Calculated properties

Within LAK, LiYAgP₂ (space group Pmmm) (remark: doubtful: it includes the strain energy of another functional's geometry) is found to have a formation energy of -0.65 eV/atom.
ZrTaAlC (space group P3̄m1) was studied in PET-OMat-S (machine-learned potential), where its bulk modulus B_0 equals 144 GPa.